GaAlS3 (R-3) by MACE-MPA-0 (machine-learned potential) => elastic stiffness c44 16.26 GPa, Poisson's ratio (Hill) 0.382, polycrystalline P-wave velocity 5.821 km/s, transverse sound velocity vt of the polycrystalline aggregate 2.544 km/s, elastic Debye temperature θD 324.7 K
TaVO4 (P21/c) by RPBE => magnetization M 0.33 Bohr magnetons per atom
GeBi2Sb2Se7 (P3m1) by HSE06@PBE (remark: doubtful: the step to a band edge, which was taken from another method's bands, may not hold here) => calculated electronic band gap 0.29 eV
YAl3Te4 (I422), on the lattice of YIn3Te4 by r2SCAN => average distance from each atom to its closest neighbor 2.960 angstrom, average distance from the Al site to its first coordination shell 3.336 angstrom
zinc-blende AlSb, +1% [111] uniaxial strain by PBE+D3(BJ) => reciprocal of the direction-averaged inverse hole effective mass 0.177 m_0; vs lab value: unstrained AlSb (zincblende, F-43m): hole mass 0.4 m_e (300 K)
HgBiSeS2, sheet by PBEsol => average distance from each atom to its closest neighbor 2.422 angstrom, out-of-plane distance between the outermost atoms 5.845 angstrom, unit cell dimension a 5.817 angstrom, unit cell dimension b 6.474 angstrom, mean Bi-site bond distance (CN = 3) 2.790 angstrom
FeCo6Ni (Pm) by PBEsol => density 9.273 g/cm³, average distance from each atom to its closest neighbor 2.439 angstrom, unit cell dimension a 4.260 angstrom, unit cell dimension b 2.451 angstrom, c lattice constant 8.150 angstrom, β (conventional cell) 99.94 °
SnGe2SiO8 (C2/m), -1.5% equibiaxial strain in (001) by r2SCAN+D3(BJ) => calculated min. direct gap 3.259 eV